| Compound | Symmetry | System | Method | Remark | Result | lab value |
|---|---|---|---|---|---|---|
| Y<sub>2</sub>AlSi<sub>2</sub> | Immm, No. 71 | - | GGA-PBEsol | - | electronic density of states near the Fermi level (within about 0.2 eV) 0.486 states/eV per atom | - |
| Hf<sub>4</sub>CuGeN<sub>2</sub> | P-6m2, No. 187 | - | GGA-PBEsol | - | mean atomic volume 14.7 Å3/atom | - |
| Sr<sub>2</sub>Ir | Fm-3m, No. 225 | - | GGA-PBEsol | - | electronic density of states near the Fermi level (within about 0.2 eV) 0.877 states/eV per atom; average v<sub>F</sub> 3.619 10⁵ m/s; arithmetic mean of the Voigt and Reuss shear moduli 17.44 GPa; Hill-averaged Young's modulus 46.02 GPa; elastic stiffness coefficient c<sub>11</sub> 93.41 GPa; elastic stiffness coefficient c<sub>12</sub> 17.01 GPa | - |
| Ba<sub>3</sub>SrSSe<sub>3</sub> | Pmmm, No. 47 | - | rMS-RPBEl | - | orientationally averaged effective hole mass (harmonic average) 0.579 mₑ; enthalpy of mixing ΔH<sub>mix</sub> from the Pmmm end members Ba<sub>4</sub>SSe<sub>3</sub> and Sr<sub>4</sub>SSe<sub>3</sub> 8.392 meV per atom | - |
| Zr<sub>2</sub>CoNi | P2<sub>1</sub>/m, No. 11 | under 12 GPa | GGA-PBEsol | without LO-TO splitting | top zone-centre optical mode 258 cm⁻¹ | - |
| Sr<sub>6</sub>AlFeO<sub>2</sub> | Fm-3m, No. 225 | uniaxial strain ε = -1.5% along [111] | GGA-PBEsol | without LO-TO splitting | top zone-centre optical mode 307 cm⁻¹ | - |
| rock-salt MgSe | Fm-3m | -1% biaxial strain in the (001) plane | SCAN0 | - | calculated minimum direct band gap 4.792 eV | unstrained MgSe (zinc blende, F-43m): band gap = 4.05 eV (300 K) |
| Mg5ZnSSe2Te3 | Pm | - | r2SCAN meta-GGA | - | orientationally averaged effective hole mass (harmonic average) 0.706 mₑ; Γ-point frequency of the computational cell's topmost phonon branch 319.7 cm⁻¹; enthalpy of mixing ΔH<sub>mix</sub> from the Pm end members Zn<sub>6</sub>SSe<sub>2</sub>Te<sub>3</sub> and Mg<sub>6</sub>SSe<sub>2</sub>Te<sub>3</sub> 19.56 meV per atom | - |
| Tl<sub>2</sub>Au<sub>2</sub>Se<sub>3</sub>S | Amm2, No. 38 | uniaxial strain ∥ [010]: +2.4%, transverse dimensions constant | HSE06 hybrid DFT | - | energy relative to the unstrained structure 1.518 meV per atom; axial stress under uniaxial loading (tensile positive) 0.715 GPa | - |
| La<sub>3</sub>Zn<sub>2</sub> | Immm, No. 71 | - | HSE06 hybrid DFT | - | electronic density of states near the Fermi level (within about 0.2 eV) 0.967 states/eV per atom | - |
| Cd<sub>2</sub>Hg<sub>3</sub>SSe<sub>4</sub> | R3m, No. 160 | - | Stillinger-Weber (force field) | - | compression modulus 54 GPa | - |
| Ba<sub>2</sub>CN<sub>2</sub>BrCl | Cm, No. 8 | - | rSCAN | doubtful: it includes the strain energy of another functional's geometry | enthalpy of mixing ΔH<sub>mix</sub> from the C2/m end members Ba<sub>2</sub>CN<sub>2</sub>Br<sub>2</sub> and Ba<sub>2</sub>CN<sub>2</sub>Cl<sub>2</sub> 5.95 meV per atom | - |